[MS-B86bl] Cd2HfAlPd4 (space group P4/nmm), superlattice, 2/2 stacking (remark: doubtful: it includes the strain energy of another functional's geometry): formation enthalpy = -0.6 eV per atom